Formula	Case	Functional	Remark	Transition-state energy relative to that on the clean surface, both referenced to the gas phase [eV]
the reaction HCOOH* → HCOO* + H* on Ru(10-15) precovered with 1.8 (EtCp) per nm²	1.69 nm² cell	rev-vdW-DF2	this method missed its lab check on clean surfaces' barriers; the clean surface's cell may differ in width	-0.02
the reaction Ir(CH2CHCH2)3* + O* → Ir(CH2CHCH2)2(CH2CHCH)* + OH* on Ir(111) precovered with 7.4 O per nm²	1.61 nm² cell	RPBE//rev-vdW-DF2	the barrier may be far too high, as the path may not begin at the reactant's lowest pose; it binds differently on the clean surface; the clean surface's cell may differ in width	1.52
elementary step N₂O* → NO* + N* on EtCp-covered Rh(111) (1.9 EtCp nm⁻²)	slab area 1.57 × 10⁻¹⁴ cm² per cell	optB88-vdW//rev-vdW-DF2	the same calculation in rev-vdW-DF2 missed its lab check on clean surfaces' barriers; the clean surface's cell may differ in width	-0.03
surface reaction SiH₃N(CH₃)₂(a) → N(CH₃)₂(a) + SiH₃(a) on Si-terminated TaSi₂(101̄2) with I preadsorbed at 6.5 atoms nm⁻²	slab area 1.53 × 10⁻¹⁴ cm² per cell	RPBE//rev-vdW-DF2	the surface itself rearranges; the layer rearranges into a higher form than its reference, and a lower one may exist; the search may have missed a lower arrangement of the layer; it binds differently on the clean surface	4.56
CH₃CH₂I(ads) → C₂H₅(ads) + I(ads) on acetylacetonate-covered Mo(110) (2.3 ligands/nm²)	1.75 nm² cell, acac: acetylacetonate	RPBE//rev-vdW-DF2	the layer has a lower arrangement that the search missed; the clean surface's cell may differ in width	1.58
reaction Al(CH3CH(CH2)CH3)3* → Al(CH3CH(CH2)CH3)2* + CH3CH(CH2)CH3* on Al-terminated RuAl(100) precovered with 2.5 (Cp) per nm²	slab area 1.61 × 10⁻¹⁴ cm² per cell	rev-vdW-DF2	this method missed its lab check on clean surfaces' barriers; the clean surface was searched harder than the layer; it binds differently on the clean surface	0.82
elementary step Al(CH₃)₂Cl* → Al(CH₃)₂* + Cl* on the Al termination of Al₃Ta(110) at 5.7 nm⁻² I precoverage	slab area 1.4 × 10⁻¹⁴ cm² per cell	rev-vdW-DF2	this method missed its lab check on clean surfaces' barriers; the layer rearranges into a higher form than its reference, and a lower one may exist; the clean surface was searched harder than the layer; it binds differently on the clean surface; the clean surface's value is doubtful	0.56
reaction Al(dmap)(CH3)2* → Al(dmap)(CH3)* + CH3* on Al-terminated θ-CuAl2(001) precovered with 3.3 dmap per nm²	1.83 nm² cell, dmap: 1-dimethylamino-2-propoxide	rev-vdW-DF2	this method missed its lab check on clean surfaces' barriers; the surface itself rearranges; the layer rearranges into a higher form than its reference, and a lower one may exist; it binds differently on the clean surface; the clean surface's cell may differ in width	3.03
elementary step Si₂Cl₆* → SiCl₂SiCl₃* + Cl* on the Si termination of NbSi₂(101̄2) at 13.7 nm⁻² F precoverage	slab area 1.53 × 10⁻¹⁴ cm² per cell	optB88-vdW//rev-vdW-DF2	the same calculation in rev-vdW-DF2 missed its lab check on clean surfaces' barriers; the surface itself rearranges; may include a further rebuilding of the surface; it binds differently on the clean surface	1.59
the reaction SiH3N(CH3)2* → N(CH3)2* + SiH3* on Si-terminated CoSi2(111) precovered with 3.4 (EtCp) per nm²	1.49 nm² cell	RPBE//rev-vdW-DF2	the layer has a lower arrangement that the search missed; it binds differently on the clean surface; the clean surface's cell may differ in width; the clean surface's value is doubtful	2.24
reaction Ti(N(CH3)2)2Cl2* → Ti(N(CH3)2)Cl2* + N(CH3)2* on Al-terminated Al3Ti(110) precovered with 7.1 CH3 per nm²	slab area 1.4 × 10⁻¹⁴ cm² per cell	rev-vdW-DF2	this method missed its lab check on clean surfaces' barriers; the layer has a lower arrangement that the search missed; the layer rearranges into a higher form than its reference, and a lower one may exist; the search may have missed a lower arrangement of the layer; the layer is metastable; only an estimate, as no saddle converged; it binds differently on the clean surface	4.10
Al(CH₃)₂Cl(ad) → Al(CH₃)₂(ad) + Cl(ad) on Al/Co-terminated CoAl(110) precovered with CO at 6.6 × 10¹⁴ cm⁻²	slab area 0.91 × 10⁻¹⁴ cm² per cell	r2SCAN+rVV10//rev-vdW-DF2	the same calculation in rev-vdW-DF2 missed its lab check on clean surfaces' barriers; the slab's lower magnetic state isn't used; it binds differently on the clean surface; the clean surface's value is doubtful	1.10
reaction Si2H6* + Cl* → SiH3SiH2* + HCl* on Si-terminated PtSi(011) (axes b < a < c) precovered with 6.3 Cl per nm²	slab area 1.58 × 10⁻¹⁴ cm² per cell	RPBE//rev-vdW-DF2	the barrier may be too high, as the path starts above the reactants' lowest state; the surface itself rearranges; the layer rearranges into a higher form than its reference, and a lower one may exist; the clean surface's value is doubtful	3.02
Ni(iPr-amd)2(ads) → Ni(CH₃CH(CH₃)NC(CH₃)NC(CH₃)CH₃)(iPr-amd)(ads) + H(ads) on CH₃-precovered (7.3 per nm²) Al/Ni-terminated NiAl(110)	1.64 nm² cell, iPr-amd: N,N'-diisopropylacetamidinate	rev-vdW-DF2	this method missed its lab check on clean surfaces' barriers; it binds differently on the clean surface	1.15
reaction Ni(CH2CHCH2)(Cp)* → Ni(Cp)* + CH2CHCH2* on Si-terminated NiSi2(111) precovered with 15.6 Ni per nm²	slab area 1.15 × 10⁻¹⁴ cm² per cell	rev-vdW-DF2	this method missed its lab check on clean surfaces' barriers; DFT didn't follow the whole path; it binds differently on the clean surface	-0.34
SiH₃N(CH₃)₂* → N(CH₃)₂* + SiH₃* step on Si-terminated tetragonal-phase MoSi₂(112) at an Cl pre-coverage of 8.1 nm⁻²	slab area 1.24 × 10⁻¹⁴ cm² per cell	r2SCAN+rVV10//rev-vdW-DF2	the same calculation in rev-vdW-DF2 missed its lab check on clean surfaces' barriers; the layer has a lower arrangement that the search missed; the surface itself rearranges; the layer rearranges into a higher form than its reference, and a lower one may exist; may include a further rebuilding of the surface; it binds differently on the clean surface	3.80
SiH₃Cl(ad) → SiH₂Cl(ad) + H(ad) on Ni/Si-terminated NiSi(111) precovered with CO at 8.6 × 10¹⁴ cm⁻²	slab area 1.16 × 10⁻¹⁴ cm² per cell	r2SCAN+rVV10//rev-vdW-DF2	the same calculation in rev-vdW-DF2 missed its lab check on clean surfaces' barriers; the surface itself rearranges; the clean surface's value is doubtful; it binds differently on the clean surface	0.80
dissociation of adsorbed Si₂H₆ into SiH₃SiH₂* and H* on the Co/Si-terminated (100) surface of CoSi at a Cp precoverage of 1.9 nm⁻²	slab area 1.56 × 10⁻¹⁴ cm² per cell	RPBE//rev-vdW-DF2	the clean surface's value is doubtful; the clean surface's cell may differ in width	0.13